{"formula": "ordered RbNaSnSbBr0.5Cl0.5", "sg": "P-3m1, trigonal", "xc": "r²SCAN+rVV10", "lattice thermal conductivity in its best direction at 300 K by the Boltzmann equation in r2SCAN [W/(m K)]": 1.48}
{"formula": "(NO)(BF4)", "sg": "P212121", "xc": "r²SCAN+D3", "density [g/cm³]": 2.42, "energy above competing phases [meV/atom]": -75, "measured": "(NO)(BF4) (orthorhombic, Pnma): density 2.185 g/cm³"}